Computed values

orthorhombic Cs2GaTiCl6 in Immm, orthorhombic / r2SCAN+U+rVV10 / minimum titanium–chlorine bond distance d_min 2.43 Å / minimum gallium–chlorine bond distance d_min 2.83 Å / minimum cesium–chlorine bond distance d_min 3.71 Å
NaCe4N5 in C2/m / r2SCAN meta-GGA / minimum cerium–nitrogen bond distance d_min 2.36 Å / minimum sodium–nitrogen bond distance d_min 2.59 Å
orthorhombic YSn in Pnma, orthorhombic / r2SCAN meta-GGA / nearest-neighbour spacing d(Sn–Sn) 2.97 Å / minimum yttrium–tin bond distance d_min 3.09 Å
P2N6H10S in P21/c / r2SCAN+rVV10 / minimum nitrogen–hydrogen bond distance d_min 1.01 Å / minimum phosphorus–nitrogen bond distance d_min 1.59 Å / minimum phosphorus–sulfur bond distance d_min 2.01 Å
orthorhombic YbPtGa in Pnma, orthorhombic / r2SCAN meta-GGA / minimum platinum–gallium bond distance d_min 2.59 Å / minimum ytterbium–platinum bond distance d_min 2.91 Å
tetragonal ScRu2Be2 in P4/mbm, tetragonal / r2SCAN meta-GGA / nearest-neighbour spacing d(Be–Be) 2.07 Å / minimum ruthenium–beryllium bond distance d_min 2.40 Å / minimum scandium–beryllium bond distance d_min 2.53 Å
triclinic C20H10F10 in P-1, triclinic / r2SCAN+rVV10 / minimum carbon–hydrogen bond distance d_min 1.08 Å / nearest-neighbour spacing d(C–C) 1.25 Å / minimum carbon–fluorine bond distance d_min 1.33 Å
tetragonal Co3Si in I4/mcm, tetragonal / r2SCAN meta-GGA / minimum cobalt–silicon bond distance d_min 2.35 Å
monoclinic La2Mg2Sb3 in C2/m, monoclinic / r2SCAN+rVV10 / minimum magnesium–antimony bond distance d_min 2.80 Å / minimum lanthanum–antimony bond distance d_min 3.22 Å
Tl2SrSiO4 in Pmn21 / r2SCAN+rVV10 / minimum silicon–oxygen bond distance d_min 1.63 Å / minimum strontium–oxygen bond distance d_min 2.37 Å / minimum thallium–oxygen bond distance d_min 2.37 Å
orthorhombic YbRhIn4 in Pmma, orthorhombic / r2SCAN meta-GGA / minimum rhodium–indium bond distance d_min 2.60 Å / minimum ytterbium–rhodium bond distance d_min 3.00 Å
monoclinic Na3CrV2S6 in C2/m, monoclinic / r2SCAN meta-GGA / minimum chromium–sulfur bond distance d_min 2.43 Å / minimum vanadium–sulfur bond distance d_min 2.44 Å / minimum sodium–sulfur bond distance d_min 2.82 Å